PET-OMAD-S (machine-learned potential) predicts that Zn incorporated on the Ga sublattice (Zn(Ga)) (3-fold site) in Ba2Ga5InSr3 (space group P-6m2, #187) (substituted fraction x = 1/20) has a substitution energy of 0.52 eV.